First-principles data

NiFeHf2As2 (I-42d, tetragonal)
functional: Meep, on r2SCAN with the gap of HSE06
365 nm transmittance as a wire-grid polarizer: 58 %

Al4Mg2Ca3Si4P2 (C2/m, monoclinic), gap: HSE06, wavelength: 365, period: 100, width: 30, height: 150
functional: Meep, on r2SCAN with the gap of HSE06
365 nm transmittance as a wire-grid polarizer: 58 %